Calculated properties

sapphire (aluminum(III) oxide), substitutional ruthenium on the aluminum site (Ru_Al), charge -2, spin 1/2, about C1 symmetry, nucleus: O with 4 Al at 1.79 to 2.09 Å, 4.31 Å from the atom with the most spin by hybrid DFT (HSE06) (remark: this charge is never the stable one) => a_iso(¹⁷O) -4.99 MHz, ¹⁷O anisotropic HFCC A_aniso (A∥ = A_iso + 2A_aniso) -0.42 MHz, ¹⁷O nuclear quadrupole coupling e²Qq/h -2.27 MHz, EFG asymmetry parameter η 0.88, spin density integrated over the atom's Voronoi cell 0.003 electrons, s contribution to the site's PAW-sphere spin magnetisation 0.001 electrons